According to r²SCAN+rVV10, In1 Ir3 S6 (space group I4$_{1}$/amd, tetragonal) (temperature: 300) has a lattice thermal conductivity along c at 300 K by the Boltzmann equation in r2SCAN of 14.90 W/(m K).

At the r²SCAN+rVV10 level, As1 Ge1 Te1 (space group Pnna, orthorhombic) (temperature: 300) shows a lattice thermal conductivity along c at 300 K by the Boltzmann equation in r2SCAN of 0.56 W/(m K).

At the r²SCAN+rVV10 level, Au1 Na2 Sb1 (space group Cmcm, orthorhombic) (temperature: 300) shows a lattice thermal conductivity along c at 300 K by the Boltzmann equation in r2SCAN of 1.15 W/(m K).

According to r2SCAN, O6 Sn2 Zr1 (space group Cmmm, orthorhombic) (temperature: 300) has a lattice thermal conductivity along c at 300 K by the Boltzmann equation in r2SCAN of 37.56 W/(m K).

At the r²SCAN+rVV10 level, Ge2 In1 Sb1 Te6 (space group R3, rhombohedral) (temperature: 300) shows a lattice thermal conductivity along c at 300 K by the Boltzmann equation in r2SCAN of 0.74 W/(m K).

At the r²SCAN+rVV10 level, Sn2As3P (space group Imm2) (temperature: 300) shows a lattice thermal conductivity along c at 300 K by the Boltzmann equation in r2SCAN of 2.40 W/(m K).

At the r²SCAN+rVV10 level, As2 Ga1 Ge1 Na1 Si2 (space group R3m, rhombohedral) (temperature: 300) shows a lattice thermal conductivity along c at 300 K by the Boltzmann equation in r2SCAN of 1.81 W/(m K).

At the r2SCAN level, layered LiNbO$_{2}$ (temperature: 300) shows a lattice thermal conductivity along c at 300 K by the Boltzmann equation in r2SCAN of 5.26 W/(m K).

According to r2SCAN, Al1 C2 P1 (space group I$\bar{4}$2d, tetragonal) (temperature: 300, grain: 20) has a lattice thermal conductivity along c at 300 K by the Boltzmann equation in r2SCAN of 220.16 W/(m K).

According to r2SCAN, Mg3 Sb2 (space group P$\bar{3}$m1, trigonal) (temperature: 300) has a lattice thermal conductivity along c at 300 K by the Boltzmann equation in r2SCAN of 1.40 W/(m K). In experiments on it, the thermal conductivity is 1.4 W/(m K) (300 K, lattice part, undoped p-type, approximate).

According to r²SCAN+rVV10, Ga8 Ge15 Sr4 (space group R3, rhombohedral) (temperature: 300) has a lattice thermal conductivity along c at 300 K by the Boltzmann equation in r2SCAN of 0.55 W/(m K). Measurements on Ga8 Ge15 Sr4 (type-I clathrate, Pm-3n) find a thermal conductivity of 1 W/(m K) (298 K).

According to r2SCAN, delafossite CuCoO$_{2}$ (space group R$\bar{3}$m, rhombohedral) (temperature: 300) has a lattice thermal conductivity along c at 300 K by the Boltzmann equation in r2SCAN of 111.13 W/(m K) and a rise in the lattice thermal conductivity in r2SCAN at 300 K with one isotope of each element of 2.3 %.

According to r²SCAN+rVV10, Al1 K1 O2 (space group Pna2$_{1}$, orthorhombic) (temperature: 300) has a lattice thermal conductivity along c at 300 K by the Boltzmann equation in r2SCAN of 2.07 W/(m K).

According to r2SCAN, wurtzite AlN (temperature: 300, grain: 20) has a lattice thermal conductivity along c at 300 K by the Boltzmann equation in r2SCAN of 311.82 W/(m K). Experimentally, it has a thermal conductivity of 180 W/(m K) (wurtzite, ceramic).

According to r²SCAN+rVV10, Al3 Ga1 P4 (space group P3m1, trigonal) (temperature: 300, grain: 20) has a lattice thermal conductivity along c at 300 K by the Boltzmann equation in r2SCAN of 37.60 W/(m K).

According to r2SCAN, spinel ZnRh$_{2}$O$_{4}$ (temperature: 300) has a lattice thermal conductivity along c at 300 K by the Boltzmann equation in r2SCAN of 52.51 W/(m K).